At the PET-OMat-S (machine-learned potential) level, the (11-20) surface plane of rhombohedral YAlO3 (yttrium aluminum oxide) in R-3c (7.9 Å thick layer) shows a surface energy of 1.21 J/m^2.
In experiments on O2Zr (monoclinic, P21/c), the mean surface energy is 3.4 J/m² (surface enthalpy, anhydrous surface, averaged over facets, calorimetry on nanoparticles). According to WC, a (010)-oriented monoclinic O2Zr surface (10.4 Å thick layer) (remark: doubtful: it includes the strain energy of another functional's geometry) has a surface energy of 2.63 J/m^2.
At the r2SCAN level, the (11-20) surface of Cd5S4Se in R3m (8.3 Å film) shows a surface energy of 0.42 J/m^2.
At the MACE-MPA-0+D3(BJ) (machine-learned potential) level, a (10-10)-oriented trigonal Ge6Pb2Si3Sn surface in P31m (18.7 Å thick layer) shows a surface energy of 0.68 J/m^2.
According to rigid-ion Morse (force field), a (100)-oriented tetragonal GeO4Sn surface in P-421m (7.0 Å thick layer) has a surface energy of 2.04 J/m^2.
According to RPBE, the (11-20) surface plane of rhombohedral Mg2LaTaO6 (magnesium lanthanum tantalum oxide) in R-3 (8.4 Å thick layer) (remark: doubtful: it includes the strain energy of another functional's geometry) has a surface energy of 0.69 J/m^2.
According to PET-OMAD-S (machine-learned potential), the (100) surface of BaHCl in P4/nmm (4.4 Å film) has a surface energy of 0.40 J/m^2.
At the PBEsol level, a (10-10)-oriented 3R-CuInO2 surface (3.8 Å thick layer) shows a surface energy of 1.31 J/m^2.
According to rSCAN, the (101) surface plane of tetragonal LaCo2As2 (lanthanum cobalt arsenide) in I4/mmm (3.8 Å thick layer) (remark: doubtful: it includes the strain energy of another functional's geometry) has a surface energy of 1.08 J/m^2.
According to LDA, a (11-20)-oriented WC-type NNb surface in P-6m2 (8.9 Å thick layer) (remark: doubtful: it includes the strain energy of another functional's geometry) has a surface energy of 3.34 J/m^2.
At the PBE level, a (110)-oriented zinc-blende GaN surface in F-43m (6.4 Å thick layer) shows a surface energy of 1.68 J/m^2.
At the PBE+U level, a (100)-oriented R-MnO2 surface (9.0 Å thick layer) (remark: not the ground state; doubtful: it includes the strain energy of another functional's geometry) shows a surface energy of 1.17 J/m^2.
At the PET-MAD-S 1.6 (machine-learned potential) level, the (100) surface of TaPO5 in P4/nmm (12.9 Å film) shows a surface energy of 1.43 J/m^2.
According to r2SCAN, a (100)-oriented eta2-AlCu surface (4.0 Å thick layer) has a surface energy of 1.49 J/m^2.
At the PET-OMAD-S (machine-learned potential) level, the (111) surface of Rb2SbCl6 in Fm-3m (5.8 Å film) shows a surface energy of 0.05 J/m^2.
At the PBE+D3(BJ) level, the (10-10) surface of wurtzite ZnO in P63mc (5.6 Å film) (remark: doubtful: it includes the strain energy of another functional's geometry) shows a surface energy of 1.12 J/m^2.
According to MACE-MPA-0 (machine-learned potential), a (110)-oriented orthorhombic intermetallic Cu3Zn surface in Pmmm (6.3 Å thick layer) has a surface energy of 1.04 J/m^2.
At the EAM (force field) level, a (110)-oriented tetragonal intermetallic AgCuAl2 surface in P4mm (4.0 Å thick layer) shows a surface energy of 1.19 J/m^2.
According to PET-OMAD-S (machine-learned potential), the (100) surface of Pb3S2Se in Imm2 (4.3 Å film) (remark: doubtful) has a surface energy of 0.26 J/m^2.
In the lab, N4Si3 (phase not stated) shows a mean surface energy of 1.8 J/m² (clean powder surface). According to SevenNet-0 (machine-learned potential), a (0001)-oriented beta-N4Si3 surface (5.9 Å thick layer) has a surface energy of 2.64 J/m^2.
According to PET-OMAD-S (machine-learned potential), the (11-20) surface plane of rhombohedral PbSnTe3 (lead tin telluride) in R3m (8.7 Å thick layer) has a surface energy of 0.31 J/m^2.
At the PBEsol level, a (110)-oriented cubic HfO4Si surface in F-43m (11.6 Å thick layer) shows a surface energy of 1.58 J/m^2.
According to MACE-MPA-0 (machine-learned potential), the (001) surface plane of orthorhombic Mg4ZnO5 (magnesium zinc oxide) in Immm (7.4 Å thick layer) has a surface energy of 2.06 J/m^2.
According to RPBE, the (010) surface plane of orthorhombic WMoSi4 (tungsten molybdenum silicide) in Cmmm (3.9 Å thick layer) (remark: doubtful: it includes the strain energy of another functional's geometry) has a surface energy of 2.22 J/m^2.
At the PBE level, the (110) surface plane of tetragonal MgZnO2 (magnesium zinc oxide) in P4/mmm (6.4 Å thick layer) shows a surface energy of 0.72 J/m^2.
According to r2SCAN, a (010)-oriented monoclinic intermetallic Ni3In2Bi2 surface in C2/m (10.4 Å thick layer) has a surface energy of 0.92 J/m^2.
According to r²SCAN+D3(BJ)-ATM, a (11-20)-oriented rhombohedral S3Se2Zn5 surface in R3m (7.7 Å thick layer) (remark: doubtful: it includes the strain energy of another functional's geometry) has a surface energy of 0.56 J/m^2.
According to PBE+U, the (100) surface of MgCoO2 in Pmn21 (9.8 Å film) (remark: not the ground state; doubtful: it includes the strain energy of another functional's geometry) has a surface energy of 1.37 J/m^2.
At the PBE level, a (110)-oriented tetragonal intermetallic ScNbGa2 surface in P4/mmm (4.1 Å thick layer) (remark: doubtful: it includes the strain energy of another functional's geometry) shows a surface energy of 1.12 J/m^2.
According to PBEsol, the (110) surface plane of orthorhombic TiNbSi4 (titanium niobium silicide) in F222 (4.1 Å thick layer) has a surface energy of 2.17 J/m^2.
At the PET-OMat-S (machine-learned potential) level, a (010)-oriented monoclinic intermetallic AuAl surface in P21/m (7.0 Å thick layer) shows a surface energy of 0.96 J/m^2.
At the SevenNet-l3i5 (machine-learned potential) level, the (110) surface of MoGeSi in I4mm (11.5 Å film) shows a surface energy of 1.37 J/m^2.